Calculated properties

[r2SCAN] Ir2SiO6 (space group Pnma): computed E_gap = 0.0 eV
[r²SCAN+U] Cu3WO6 (space group Pa-3): computed E_gap = 2.0 eV
[r2SCAN] Li2Zr2TaN5 (space group C2/m): computed E_gap = 1.2 eV
[r2SCAN] BiGaO3 (space group Pmc2_1): computed E_gap = 2.6 eV
[SCAN] rhombohedral B4C: computed E_gap = 1.9 eV [experiment: band gap 2.1 eV (rhombohedral, 298 K, listed as direct)]
[r2SCAN] LaNiB (space group P21/c): computed E_gap = 0.0 eV
[HSE06] B6O (space group R-3m): computed E_gap = 2.8 eV
[r²SCAN+rVV10] Ni3RuSb3 (space group P21/c): computed E_gap = 0.0 eV
[HSE06] Cs4BiCu6SbF22 (space group Cm): computed E_gap = 3.3 eV
[HSE06] HfWOs2 (space group Fm-3m): computed E_gap = 0.0 eV
[r2SCAN] TiTa3N6 (space group P6_3/mcm): computed E_gap = 0.0 eV
[r²SCAN+rVV10] MgSn2Sb2 (space group R-3m): computed E_gap = 0.0 eV